r2SCAN+rVV10 gives a surface Ta atom (bonded to 5 N, and to N of the adsorbate; 0.6 Å below the adsorbate-free surface's top heavy atom) beside intact adsorbed SiMe3(NMe2) on clean c-TaN(100) with a distorted structure (coverage = 0.65/nm2) (remark: the thin slab distorts; the surface is metastable, as it has a lower form; at best metastable, as a reacted form is lower) a shortest Ta–N bond length of 2.18 angstrom, a longest Ta–N bond length of 2.30 angstrom and a tantalum–nitrogen bond distance to the adsorbate of 2.46 angstrom. r2SCAN+rVV10 gives a Ta atom (in C8H24N4Ta; bonded to 4 N, and to 2 Ru and 2 Al of the surface) of reacted Ta(NMe2)5 (split into C8H24N4Ta (on Al and Ru), C2H5N (on Al and Ru) and H (on Ru)) on bare RuAl(110) (coverage 1.00 per nm²) (remark: other products may be lower) a shortest Ta–N bond length of 2.01 angstrom, a longest Ta–N bond length of 2.22 angstrom, a min. Ta-Ru bond length (to surface) of 2.64 angstrom, a max. Ta-Ru bond length (adsorbate-substrate) of 2.69 angstrom, a min. Ta-Al bond length (to surface) of 3.09 angstrom and a max. Ta-Al bond length (adsorbate-substrate) of 3.30 angstrom.